DFT results

harmonic transition-state theory on r2SCAN+rVV10//rev-vdW-DF2 predicts that the reaction Ir(acac)3* + H* → Ir(acac)2* + Hacac* on Ir(211) precovered with 5.5 H per nm² (1.82 nm² cell, Hacac: acetylacetone (enol), acac: acetylacetonate) (remark: the same calculation in rev-vdW-DF2 missed its lab check on clean surfaces' barriers; the barrier may be too high, as the path starts above the reactants' lowest state; the path may rise further; only an estimate, as no saddle converged; may be too fast, as any rise to the separated fragments isn't counted) has a log10 of the forward reaction rate per site in s⁻¹ at unit coverages and 200 °C of -11.9, a log10 of the forward reaction rate per site in s⁻¹ at unit coverages and 300 °C of -7.8 and a log10 of the forward reaction rate per site in s⁻¹ at unit coverages and 400 °C of -4.9. harmonic transition-state theory on optB88-vdW//rev-vdW-DF2 gives the reaction Cu(CH$_{3}$N(CH$_{3}$)CH$_{2}$C(CH$_{3}$)O)* → Cu* + CH$_{3}$N(CH$_{3}$)CH$_{2}$C(CH$_{3}$)O* on Al/Cu-terminated η2-CuAl(001) (axes b < c < a) (remark: the same calculation in rev-vdW-DF2 missed its lab check on barriers; the saddle has no imaginary mode on a rigid slab) a decadic logarithm of the forward rate coefficient in s⁻¹ at 200 °C of 6.8, a decadic logarithm of the forward rate coefficient in s⁻¹ at 300 °C of 7.8, a decadic logarithm of the forward rate coefficient in s⁻¹ at 400 °C of 8.5 and a log10 k$_{b}$ (s⁻¹ per site, unit coverages) at 300 °C of 6.6.